With r2SCAN+rVV10, we obtain for a Va_{V}[0] center in patronite vanadium tetrasulfide (space group C2/c) (V-rich) a formation energy E_f of 4.29 eV.
With r2SCAN+rVV10, we obtain for a Va_{S}[0] center in SnSeS (space group P63mc) (S-rich) a formation energy E_f of 1.98 eV.
With r2SCAN, we obtain for a Va_{La}[0] center in La3AlTiS7 (space group P63) (La-rich) a formation energy E_f of 4.90 eV.
Calculations on a Va_{O}[0] center in bismuth oxysulfide (space group Pnnm) (O-rich) with r2SCAN yield a formation energy E_f of 3.32 eV.
Calculations on a Va_{Ge}[0] center in BaZnGe (space group P63/mmc) (Ge-rich) with r2SCAN yield a formation energy E_f of 2.31 eV.
Calculations on a Va_{Ca}[0] center in Ca4PtO6 (space group R-3c) (site 6a at 0 0 0.25, Ca-rich) with r2SCAN yield a formation energy E_f of 7.08 eV.
With r2SCAN, we obtain for a neutral Ca vacancy in CaRh2Si2 (space group I4/mmm) (Ca-rich) a formation energy E_f of 3.57 eV.
With r2SCAN, we obtain for a Va_{As}[0] center in TiRhAs (space group Pnma) (As-rich) a formation energy E_f of 3.32 eV.
Calculations on a Va_{O}[0] center in SrMg(SO4)2 (space group R-3) (site 6c at 0 0 0.32, O-rich) with r2SCAN yield a formation energy E_f of 3.16 eV.
Calculations on a neutral O vacancy in SrTeO3 (space group P21/c) (site 4e at 0.22 0.03 0.94, O-rich) with r2SCAN yield a formation energy E_f of 3.15 eV.
Calculations on a Va_{Y}[0] center in Y3ScO6 (space group R-3) (Y-rich) with r2SCAN yield a formation energy E_f of 13.91 eV.
Calculations on a Va_{Sn}[0] center in Ag2SnSe2S (space group Cmc21) (Sn-rich) with r2SCAN+rVV10 yield a formation energy E_f of 2.56 eV.
With r2SCAN, we obtain for a Va_{Ge}[0] center in Ag4CdGe2S7 (space group Cc) (site 4a at 0.14 0.18 0.71, Ge-rich) a formation energy E_f of 2.65 eV.
With r2SCAN+rVV10, we obtain for a neutral Zn vacancy in Ca2MgZnBi4 (space group I-4m2) (Zn-rich) a formation energy E_f of 0.47 eV.
Calculations on a neutral Pt vacancy in YPt5Al2 (space group I4/mmm) (site 2b at 0 0 0.5, Pt-rich) with r2SCAN yield a formation energy E_f of 1.16 eV.
Calculations on a Va_{O}[0] center in Na5Tb4Si4O16F (space group I-4) (site 8g at 0.2 0.76 0.07, O-rich) with r2SCAN yield a formation energy E_f of 6.23 eV.
Calculations on a neutral H vacancy in CsHIF7 (space group P-1) (H-rich) with r2SCAN yield a formation energy E_f of 3.71 eV.
With r2SCAN, we obtain for a Va_{V}[0] center in Nb4VS8 (space group P63/mmc) (V-rich) a formation energy E_f of 3.32 eV.
With r2SCAN, we obtain for a neutral Rb vacancy in RbBF4 (space group Pnma) (Rb-rich) a formation energy E_f of 8.44 eV.
Calculations on a Va_{La}[0] center in LaHo3S6 (space group P21/m) (La-rich) with r2SCAN yield a formation energy E_f of 8.94 eV.
Calculations on a Va_{S}[0] center in olivine Mn2GeS4 (site 4c at 0.09 0.25 0.78, S-rich) with r2SCAN yield a formation energy E_f of 1.61 eV.
Calculations on a Va_{S}[0] center in BaLa2ZnS5 (space group I4/mcm) (site 4c at 0 0 0, S-rich) with r2SCAN yield a formation energy E_f of 3.54 eV.
Calculations on a Va_{Co}[0] center in full-Heusler Co2FeAl (Co-rich) with r2SCAN yield a formation energy E_f of 1.98 eV.
Calculations on a Va_{Ti}[0] center in Zr3Ti2Ga3 (space group P63/mcm) (Ti-rich) with r2SCAN yield a formation energy E_f of 3.12 eV.